First-principles data

DFT (PBE) run on MgCu2-type SrAl2 [Fd-3m], (111) surface, another cut finished: E_surf = 0.8 J/m^2
DFT (r2SCAN) run on Ba2Y2Pd3Au [Pmm2, no. 25], (001) facet finished: E_surf = 0.2 J/m^2
DFT (PBE) run on Pt3Cd [Cmmm, no. 65], (010) facet finished: E_surf = 1.3 J/m^2
DFT (r2SCAN) run on Pt5ZnP [P4/mmm, no. 123], (112) facet finished: E_surf = 1.6 J/m^2
DFT (PBE) run on CsPt2Sn [R-3m], (0001) surface finished: E_surf = 0.2 J/m^2
r²SCAN+rVV10 run on KNa2CuO2 [I4mm, no. 107], (101) facet (remark: may be polar) finished: E_surf = 0.6 J/m^2
r²SCAN+rVV10 run on Hf2Pb [P4/nmm, no. 129], (001) facet finished: E_surf = 0.2 J/m^2
r²SCAN+rVV10 run on TaV [R-3m, no. 166], (0001) facet finished: E_surf = 3.1 J/m^2